r2SCAN+rVV10 run on GeH4 on hydroxyl-covered wurtzite ZnO(0001), bridging OH density 5.6 nm⁻², molecular adsorption, coverage 0.92 nm⁻² (remark: the slab has an unscreened polarization field) finished: shortest nonbonded distance from H of the adsorbed species to Zn of the substrate surface = 2.54 Å, largest Ge-H bond length change upon adsorption = 0.010 Å